When a (1 0 0) slab of BaCaZn [I4mm] (thickness t = 13.5 Å) is calculated with LDA, the work function φ is 1.69 eV.
We ran GGA-PBEsol on a (1 0 0) slab of Cd₄FeOSe₄ [I4̄] (thickness t = 13.6 Å) and found that its specific surface energy is 0.60 J/m^2.